Simulation summary

[r²SCAN] monoclinic Ti3ZrZn2O10 [No. 8]: E_f = -2.94 eV/atom
[LDA] Mo2GaC [R3m], F substituting for C, 1 in 7: average DOS within approximately ±0.4 eV of the Fermi level = 0.559 states/eV per atom
[HISS] Ba2OHI [C2/m], (100) surface, 12.2 Å film: EA = 1.23 eV
[r²SCAN+D3(BJ)] RbKAuSb [Ama2], neutral H interstitial, 32-atom cell: calculated widest band gap in the vicinity of the Fermi level = 0.744 eV, calculated energy separation between the highest filled and lowest empty states = 0.235 eV